First-principles data

When YBS$_3$O$_{12}$ (space group C2/c) is calculated with r²SCAN shifted to the HSE06 gap, the onset of direct absorption at 1 per μm is 7.64 eV, the calculated onset above band gap is 0.07 eV, the onset of direct absorption at 10 per μm is 8.03 eV, the direct absorption at 589 nm is 0.00 per μm and the efficiency of an ideal solar cell 0.5 μm thick by direct absorption is 0.0 %.

When half-Heusler ThRhSb is calculated with HSE06, the calculated band gap is 1.2 eV.

We ran r²SCAN on BaScMg$_2$ (space group P4/mmm) and found that its mean Bader charge (Ba) is 0.79 e, its mean Bader charge (Sc) is 0.72 e and its mean Bader charge (Mg) is -0.76 e.

We ran r²SCAN shifted to the HSE06 gap on Sr$_2$CmOsO$_6$ (space group P2$_1$/c) and found that its refractive index at 589 nm (at 15° from a) is 2.41, its refractive index at 589 nm (at 20° from c) is 2.42 and its refractive index at 589 nm (along b) is 2.43.

When Mo3Rh4 (space group Immm) is calculated with r²SCAN, the colour CIELAB (L*) is 86, the colour CIELAB (a*) is 0.00, the colour CIELAB (b*) is 0.00 and the colour CIELAB (C*) is 0.00.

When Ca$_2$Cu$_4$ZnSi$_3$ (space group P-4m2) is calculated with r²SCAN, the plasma frequency is 5.60 eV, the rms Fermi velocity is 7.06 ×10⁵ m/s, the resistivity times mean free path is 12.1 ×10⁻¹⁶ Ω m², the lowest plasma frequency is 5.39 eV, the highest plasma frequency is 5.70 eV and the resistivity times mean free path along best axis is 11.0 ×10⁻¹⁶ Ω m².

We ran r²SCAN+U on Cs2PuI4Cl2 (space group C2/m) and found that its electrons per atom (filled shells, Cs 5p) is 6.0, its band centre from the valence band top (filled shells, Cs 5p) is -7.25 eV, its electrons per atom (filled shells, Pu 6d) is 2.4, its electrons per atom (filled shells, Pu 5f) is 5.0, its band centre from the valence band top (filled shells, Pu 5f) is -2.00 eV and its electrons per atom (filled shells, I 5p) is 5.3.

When Sr2PdGe2 (space group C2/m) is calculated with r²SCAN, the formation energy is -0.7 eV per atom.